Relaxed structures from a DFT study of atomic H adsorbed on Si-terminated Mo3Si(110) precovered with 17.7 F per nm²

They can include metastable forms and reference structures, such as a clean host or a free molecule. Learned potentials proposed many of the starting structures, and made any amorphous part.

A slab (F24HMo48Si24), relaxed in rev-vdW-DF2 with the first 32 atoms held:
97
Lattice="11.9807 0 0 -3.9936 11.2955 0 0 0 22.5" pbc="T T F"
Si 5.99 0 6
Si 9.984 1.412 6
Si 1.997 2.824 6
Si 5.99 4.236 6
Si -1.997 5.648 6
Si 1.997 7.06 6
Si 5.99 8.472 6
Si -1.997 9.884 6
Mo 0.499 0.706 6.865
Mo 3.494 0.706 6.865
Mo -0.499 3.53 6.865
Mo 8.486 3.53 6.865
Mo 4.493 6.354 6.865
Mo 7.488 6.354 6.865
Mo 0.499 9.178 6.865
Mo 3.494 9.178 6.865
Mo 7.987 0.706 7.729
Mo 5.99 2.118 7.729
Mo 3.994 3.53 7.729
Mo 1.997 4.942 7.729
Mo 0 6.354 7.729
Mo -1.997 7.766 7.729
Mo 7.987 9.178 7.729
Mo 5.99 10.589 7.729
Mo 1.498 2.118 8.594
Mo 10.483 2.118 8.594
Mo 6.489 4.942 8.594
Mo 9.485 4.942 8.594
Mo 2.496 7.766 8.594
Mo 5.491 7.766 8.594
Mo -1.498 10.589 8.594
Mo 1.498 10.589 8.594
Si 4.004 1.433 9.415
Si 7.986 2.804 9.417
Si 0.007 4.263 9.44
Si 3.99 5.626 9.42
Si 8.008 7.074 9.416
Si -0.002 8.458 9.406
Si 4.009 9.899 9.422
Si 7.985 11.273 9.418
Mo 9.435 0.657 10.397
Mo 6.52 0.775 10.39
Mo 5.434 3.478 10.396
Mo 2.521 3.597 10.39
Mo 1.466 6.31 10.398
Mo -1.467 6.443 10.359
Mo -2.564 9.126 10.403
Mo 6.513 9.241 10.393
Mo -0.039 10.581 11.039
Mo 2.002 0.749 11.121
Mo -0.046 2.098 11.06
Mo 9.981 3.568 11.136
Mo 7.94 4.919 11.055
Mo 5.993 6.389 11.099
Mo 3.953 7.744 11.076
Mo 2.011 9.232 11.109
Mo 4.403 1.92 11.983
Mo 7.611 2.297 11.977
Mo 0.427 4.7 12.031
Mo 3.608 5.108 11.981
H -0.75 6.173 12.007
Mo 8.366 7.566 11.987
Mo -0.319 8.059 11.998
Mo 4.406 10.393 11.99
Mo 7.602 10.757 11.977
Si -1.623 10.263 13.138
Si 10.379 1.793 13.162
Si 6.384 4.633 13.159
Si 2.43 7.461 13.193
Si 1.822 2.058 13.305
Si 5.777 7.766 13.269
Si 1.814 10.579 13.276
Si 9.779 4.841 13.385
F 9.368 6.46 13.645
F 5.402 0.884 13.651
F 8.769 1.643 13.718
F 1.433 3.68 13.655
F 4.776 4.477 13.718
F 0.812 7.322 13.726
F 5.4 9.367 13.673
F -3.223 10.116 13.722
F 10.673 0.22 13.794
F 6.677 3.054 13.788
F 2.695 5.878 13.809
F -1.333 8.677 13.793
F 3.393 2.342 13.894
F 7.359 8.004 13.873
F 3.38 10.839 13.886
F -0.63 5.102 13.973
F -1.042 11.016 14.43
F 10.936 2.544 14.466
F 6.946 5.388 14.455
F 2.966 8.223 14.495
F 1.174 1.445 14.625
F 5.158 7.095 14.577
F 1.165 9.925 14.577
F 9.121 4.234 14.7

A slab (F24HMo48Si24), relaxed in rev-vdW-DF2 with the first 32 atoms held:
97
Lattice="11.9807 0 0 -3.9936 11.2955 0 0 0 22.5" pbc="T T F"
Si 5.99 0 6
Si 9.984 1.412 6
Si 1.997 2.824 6
Si 5.99 4.236 6
Si -1.997 5.648 6
Si 1.997 7.06 6
Si 5.99 8.472 6
Si -1.997 9.884 6
Mo 0.499 0.706 6.865
Mo 3.494 0.706 6.865
Mo -0.499 3.53 6.865
Mo 8.486 3.53 6.865
Mo 4.493 6.354 6.865
Mo 7.488 6.354 6.865
Mo 0.499 9.178 6.865
Mo 3.494 9.178 6.865
Mo 7.987 0.706 7.729
Mo 5.99 2.118 7.729
Mo 3.994 3.53 7.729
Mo 1.997 4.942 7.729
Mo 0 6.354 7.729
Mo -1.997 7.766 7.729
Mo 7.987 9.178 7.729
Mo 5.99 10.589 7.729
Mo 1.498 2.118 8.594
Mo 10.483 2.118 8.594
Mo 6.489 4.942 8.594
Mo 9.485 4.942 8.594
Mo 2.496 7.766 8.594
Mo 5.491 7.766 8.594
Mo -1.498 10.589 8.594
Mo 1.498 10.589 8.594
Si 4.01 1.431 9.414
Si 7.976 2.807 9.42
Si 0.007 4.253 9.42
Si 3.979 5.636 9.416
Si 7.994 7.081 9.417
Si -0.02 8.457 9.416
Si 4.007 9.903 9.415
Si 7.969 11.281 9.411
Mo 9.431 0.658 10.394
Mo 6.528 0.76 10.395
Mo 5.465 3.469 10.393
Mo 2.552 3.585 10.392
Mo 1.463 6.287 10.395
Mo -1.448 6.398 10.393
Mo -2.515 9.101 10.4
Mo 6.57 9.215 10.392
Mo 2.008 0.678 11.041
Mo 0.041 2.141 11.099
Mo 9.978 3.491 11.084
Mo 8.017 4.958 11.09
Mo 5.984 6.316 11.075
Mo 4.021 7.779 11.097
Mo 1.978 9.138 11.054
Mo 0.027 10.605 11.119
H 5.978 10.538 11.62
Mo 4.353 1.975 11.979
Mo 7.601 2.288 11.982
Mo 0.345 4.784 11.986
Mo 3.632 5.118 11.98
Mo 8.352 7.597 11.985
Mo -0.374 7.923 11.983
Mo 4.192 10.38 12.021
Mo 7.782 10.836 12.019
Si 10.264 1.971 13.22
Si 1.457 2.416 13.238
Si 6.277 4.781 13.199
Si 9.455 5.207 13.238
Si 2.278 7.581 13.172
Si -1.65 10.387 13.181
Si 5.448 8.035 13.263
Si 1.406 10.866 13.27
F 10.688 0.401 13.73
F 3.09 2.586 13.668
F 6.658 3.199 13.729
F -0.898 5.403 13.69
F 2.671 6.013 13.725
F 7.082 8.23 13.675
F 3.053 11.044 13.711
F 8.679 1.693 13.799
F 4.689 4.525 13.794
F 9.143 6.779 13.845
F 0.698 7.332 13.788
F -1.315 8.816 13.754
F -3.259 10.171 13.808
F 5.136 1.149 13.861
F 1.161 3.978 13.855
F 5.127 9.603 13.856
F 1.031 1.591 14.536
F 10.803 2.724 14.524
F 9.006 4.406 14.545
F 6.81 5.537 14.503
F 2.812 8.359 14.464
F -1.164 11.193 14.477
F 5.017 7.23 14.572
F 1.012 10.047 14.582

A slab (F24HMo48Si24), relaxed in rev-vdW-DF2 with the first 32 atoms held:
97
Lattice="11.9807 0 0 -3.9936 11.2955 0 0 0 22.5" pbc="T T F"
Si 5.99 0 6
Si 9.984 1.412 6
Si 1.997 2.824 6
Si 5.99 4.236 6
Si -1.997 5.648 6
Si 1.997 7.06 6
Si 5.99 8.472 6
Si -1.997 9.884 6
Mo 0.499 0.706 6.865
Mo 3.494 0.706 6.865
Mo -0.499 3.53 6.865
Mo 8.486 3.53 6.865
Mo 4.493 6.354 6.865
Mo 7.488 6.354 6.865
Mo 0.499 9.178 6.865
Mo 3.494 9.178 6.865
Mo 7.987 0.706 7.729
Mo 5.99 2.118 7.729
Mo 3.994 3.53 7.729
Mo 1.997 4.942 7.729
Mo 0 6.354 7.729
Mo -1.997 7.766 7.729
Mo 7.987 9.178 7.729
Mo 5.99 10.589 7.729
Mo 1.498 2.118 8.594
Mo 10.483 2.118 8.594
Mo 6.489 4.942 8.594
Mo 9.485 4.942 8.594
Mo 2.496 7.766 8.594
Mo 5.491 7.766 8.594
Mo -1.498 10.589 8.594
Mo 1.498 10.589 8.594
Si 4.002 1.422 9.418
Si 7.997 2.79 9.417
Si 0.001 4.256 9.43
Si 3.985 5.628 9.418
Si 7.991 7.09 9.402
Si -0.001 8.469 9.405
Si 4.01 9.899 9.422
Si 7.98 11.274 9.416
Mo 9.424 0.664 10.411
Mo 6.511 0.769 10.395
Mo 5.423 3.471 10.391
Mo 2.513 3.597 10.394
Mo 1.454 6.31 10.392
Mo -1.427 6.455 10.362
Mo -2.564 9.128 10.407
Mo 6.516 9.257 10.403
Mo 7.903 4.874 11.038
Mo 1.999 0.754 11.1
Mo -0.049 2.1 11.063
Mo 5.992 6.383 11.078
Mo 3.961 7.746 11.089
Mo 2.004 9.218 11.088
Mo -0.044 10.567 11.074
Mo 10.007 3.602 11.19
H 9.268 6.054 11.62
Mo 4.383 1.925 11.986
Mo 7.602 2.297 11.982
Mo 0.426 4.774 12.001
Mo 3.613 5.108 11.98
Mo 8.345 7.567 12.002
Mo -0.344 7.958 11.978
Mo 4.376 10.4 11.992
Mo 7.615 10.793 11.988
Si 10.395 1.811 13.173
Si 6.423 4.652 13.185
Si 2.462 7.493 13.207
Si 5.712 7.852 13.22
Si -1.557 10.279 13.187
Si 1.755 10.635 13.24
Si 1.796 2.128 13.265
Si 9.872 4.832 13.501
F 5.375 0.937 13.68
F 8.788 1.651 13.723
F 1.419 3.736 13.661
F 4.815 4.503 13.718
F 9.375 6.447 13.703
F 0.831 7.324 13.703
F 5.357 9.437 13.713
F -3.179 10.143 13.705
F 10.716 0.249 13.816
F 6.72 3.08 13.814
F 2.731 5.905 13.811
F 7.325 8.104 13.805
F -1.297 8.688 13.799
F 3.333 10.886 13.848
F 3.372 2.396 13.869
F -0.546 5.211 13.993
F 10.947 2.583 14.473
F 6.995 5.423 14.463
F 5.178 7.123 14.538
F 2.962 8.248 14.526
F 1.154 9.94 14.547
F -1.043 11.043 14.496
F 1.171 1.474 14.579
F 9.211 4.281 14.838

A slab (F24Mo48Si24), relaxed in rev-vdW-DF2 with the first 32 atoms held:
96
Lattice="11.9807 0 0 -3.9936 11.2955 0 0 0 22.5" pbc="T T F"
Si 5.99 0 6
Si 9.984 1.412 6
Si 1.997 2.824 6
Si 5.99 4.236 6
Si -1.997 5.648 6
Si 1.997 7.06 6
Si 5.99 8.472 6
Si -1.997 9.884 6
Mo 0.499 0.706 6.865
Mo 3.494 0.706 6.865
Mo -0.499 3.53 6.865
Mo 8.486 3.53 6.865
Mo 4.493 6.354 6.865
Mo 7.488 6.354 6.865
Mo 0.499 9.178 6.865
Mo 3.494 9.178 6.865
Mo 7.987 0.706 7.729
Mo 5.99 2.118 7.729
Mo 3.994 3.53 7.729
Mo 1.997 4.942 7.729
Mo 0 6.354 7.729
Mo -1.997 7.766 7.729
Mo 7.987 9.178 7.729
Mo 5.99 10.589 7.729
Mo 1.498 2.118 8.594
Mo 10.483 2.118 8.594
Mo 6.489 4.942 8.594
Mo 9.485 4.942 8.594
Mo 2.496 7.766 8.594
Mo 5.491 7.766 8.594
Mo -1.498 10.589 8.594
Mo 1.498 10.589 8.594
Si 4.009 1.425 9.418
Si 7.98 2.805 9.418
Si 0.016 4.249 9.418
Si 3.986 5.628 9.418
Si 8.003 7.073 9.418
Si -0.008 8.452 9.418
Si 4.009 9.897 9.418
Si 7.979 11.276 9.418
Mo 9.43 0.657 10.393
Mo 6.518 0.774 10.393
Mo 5.436 3.481 10.393
Mo 2.524 3.598 10.393
Mo 1.443 6.305 10.393
Mo -1.47 6.422 10.393
Mo -2.551 9.129 10.393
Mo 6.518 9.246 10.393
Mo 2.002 0.75 11.08
Mo -0.04 2.098 11.081
Mo 9.989 3.575 11.08
Mo 7.947 4.921 11.081
Mo 5.996 6.398 11.08
Mo 3.954 7.746 11.082
Mo 2.002 9.222 11.08
Mo -0.04 10.569 11.081
Mo 4.377 1.937 11.979
Mo 7.621 2.288 11.98
Mo 0.383 4.761 11.979
Mo 3.627 5.111 11.98
Mo 8.37 7.585 11.979
Mo -0.366 7.936 11.98
Mo 4.377 10.409 11.979
Mo 7.621 10.759 11.98
Si 10.479 1.844 13.222
Si 1.75 2.213 13.221
Si 6.485 4.667 13.222
Si 9.738 5.037 13.222
Si 2.492 7.491 13.222
Si 5.743 7.862 13.22
Si -1.502 10.315 13.221
Si 1.751 10.685 13.221
F 5.37 0.985 13.687
F 8.85 1.665 13.686
F 1.377 3.81 13.687
F 4.856 4.489 13.687
F 9.364 6.633 13.687
F 0.862 7.313 13.686
F 5.371 9.458 13.688
F -3.132 10.136 13.687
F 10.775 0.269 13.829
F 3.335 2.461 13.826
F 6.781 3.092 13.829
F -0.658 5.285 13.826
F 2.788 5.916 13.829
F 7.328 8.109 13.825
F -1.206 8.74 13.828
F 3.335 10.933 13.826
F 1.168 1.508 14.53
F 10.948 2.632 14.529
F 9.155 4.331 14.531
F 6.954 5.456 14.529
F 5.161 7.155 14.529
F 2.961 8.28 14.53
F 1.167 9.979 14.53
F -1.033 11.104 14.529
